{"formula": "W2SSe3", "sg": "P-6m2", "case": "neutral Se-on-S antisite, 36-atom cell, from the pure elements", "xc": "PBE+D3(BJ)", "energy of formation [eV]": 0.54}